Au3InSb2 (space group No. 63), -1% axial strain in the [100] direction by DFT (PBEsol) → density of states N(E) averaged over approximately EF ± 0.4 eV 0.368 states/eV per atom, strain energy 0.360 meV/atom, σ_uniaxial (tensile > 0) -0.391 GPa